Simulation summary

C$_{12}$H$_{6}$N$_{2}$O$_{2}$S$_{2}$ [No. 14]; r2SCAN+D3(BJ); shortest H nearest-neighbour distance 1.027 Å; distance from hydrogen to the furthest atom in its first coordination sphere 1.080 Å